Computed values

With DFT (r2SCAN), we obtain for Mg on Si's site next to Mg on Si's site in 4H-SiC in P63mc (on the hexagonal site of Si and the quasi-cubic site of Si, net spin 5 μB at charge +1 and 4 μB at charge 0, in a metastable form at charge 0) (remark: the spin is unsure; one charge would lose its carrier to a band) a mass-weighted displacement ΔQ between the charge states (+1/0) of 0.42 amu^½ Å and a largest displacement of an atom between the charge states (+1/0) of 0.03 Å.